First-principles data

At the HSE06 level, SrMgMo6S8 (P1, no. 1) shows a theoretical smallest direct gap of 2.11 eV and a theoretical band gap with SOC of 2.06 eV.